Computed values

Formula, Space group, Theory, Crystallographic density Dx [g/cm3], Decomposition energy (negative if stable) [meV atom⁻¹], Cohesive energy Ec [eV atom⁻¹]
monoclinic Bi3I4Sb, "Cm, #8", r2SCAN+rVV10, 6.50, 23, 2.35